[PBE] TaNbAl10 (P312), +2.25% biaxial strain in the (0001) plane, other dimensions held: energy relative to the unstrained cell = 10.52 meV/atom, mean in-plane stress, positive in tension = 4.487 GPa
[r²SCAN] orthorhombic CaZn3O4 (Amm2), -1% biaxial strain in the (010) plane: energy relative to the unstrained cell = 1.687 meV/atom, mean in-plane stress, positive in tension = -1.942 GPa
[MACE-MPA-0 (machine-learned potential)] monoclinic ordered NiGe0.125Si0.875 (Cm), -1% biaxial strain in the (001) plane: energy relative to the unstrained cell = 1.587 meV/atom, mean in-plane stress, positive in tension = -2.092 GPa
[r²SCAN] monoclinic LaScBr4Cl2 (Pm), +1.5% uniaxial strain along [001]: energy relative to the unstrained cell = 0.179 meV/atom, uniaxial stress, positive in tension = 0.113 GPa
[LDA] MnP-type nickel monosilicide, -2% biaxial strain in the (001) plane (remark: doubtful): energy relative to the unstrained cell = 10.50 meV/atom
[PBE] Ba2ZrTiO6 (P4/mmm), +2% biaxial strain in the (100) plane: energy relative to the unstrained cell = 10.94 meV/atom, mean in-plane stress, positive in tension = 5.937 GPa
[PBE+D3(BJ)] rhombohedral antimony sulfide (R-3m), -1% biaxial strain in the (0001) plane: energy relative to the unstrained cell = 1.635 meV/atom, mean in-plane stress, positive in tension = -1.118 GPa
[PET-OMat-S (machine-learned potential)] monoclinic Au3Cu5Sn8 (Pm), +3% uniaxial strain along [001]: energy relative to the unstrained cell = 4.688 meV/atom, uniaxial stress, positive in tension = 2.263 GPa